First-principles data

the (11-20) CuNiSiSr surface [R3m] (4.0 Å film) was studied in LDA (remark: doubtful: it includes the strain energy of another functional's geometry), where its surface energy equals 1.6 J/m².